[PBE] ε-FeSi(0 0 1) slab (P2₁3), slab thickness = 4.4 Å (remark: doubtful: it includes the strain energy of another functional's geometry): surface energy = 2.37 J/m2
[rSCAN] In₅AlN₆ (P3m1), silicon incorporated on the indium sublattice (site 1 of 5), 1 in every 15 substituted: calculated widest gap near the Fermi level = 0.328 eV, calculated gap between filled and empty levels = 0.000 eV
[PBEsol] ordered Sc₀.₅In₀.₅N (P4/mmm), carbon incorporated on the nitrogen sublattice (next to 2 In and 4 Sc), 1 in every 16 substituted (remark: doubtful): net spin moment of the cell = 0.095 μB, largest spin moment on one atom = 0.013 μB
[PBEsol] Ag, (001) slab, around 8 angstroms thick, outermost silver swapped out for platinum: mean distance to the nearest neighbour = 2.792 Å, height between the outermost atoms = 5.854 Å, distance from a replaced site to the nearest atom of the rest of the film = 2.792 Å
[PBE] NiPt(112̄0) slab (R3̄m), slab thickness = 8.0 Å (remark: doubtful: it includes the strain energy of another functional's geometry): surface energy = 2.03 J/m2
[AM05] ordered Cd₀.₅Hg₀.₅Te (P4̄m2): bulk modulus = 39 GPa
[PBE] GaAlO₃, (100) slab, roughly 12 angstroms thick, using the ordered phase's crystallographic axes: lattice constant a = 2.992 Å, lattice constant b = 5.785 Å, mean distance to the nearest neighbour = 1.862 Å, height between the outermost atoms = 9.952 Å
[PET-OMAD-S+D3(BJ) (machine-learned potential)] trigonal Mg₃Sb₂, lithium incorporated on the magnesium sublattice (7-fold site), 1 in every 27 substituted: substitution energy = 0.01 eV
[r2SCAN] In₆PN₅(101̄0) slab (P31m), slab thickness = 10.9 Å: ionization potential = 5.07 eV
[PBEsol] B20 MnSi (P213), (001) surface, 4.5 Å film: surface energy = 2.42 J/m2
[PBE] PtSe₂, neutral selenium on the platinum site in a sheet, selenium-rich, 36 atoms/cell: formation energy = 0.57 eV
[PBEsol] InBP₂ (R3m): volume = 17.9 Å³/atom